DFT results

Crystal	Space group	Case	Functional	CBM depth below vacuum [eV]
Ca3Ga2Ge4	C2/m	(010) surface, 4.1 Å film	LDA	3.78
indium sulfide (In2S3)	No. 70	(010) facet, 10.7 Å thick layer	r2SCAN	4.84
LuAgTe2	P-421m	(100) surface, 6.9 Å film	r²SCAN+SOC	3.88
(11-20) TlAsTe2 surface	No. 160	10.4 Å thick layer	HSE06	3.56